Simulation summary

α-cristobalite SiO2(101) with 4.9 single silanols per nm², reaction O-GaMe2* + AcOH → O-GaMe(OAc)* + CH4 (co-reactant's ligand exchange; following O-H* + GaMe3 → O-GaMe2* + CH4; the grafted Ga is bonded to one O and one OH of the surface), 1.63 nm² cell
functional: r2SCAN+rVV10
length of the new Ga-O bond in the product: 2.08 Å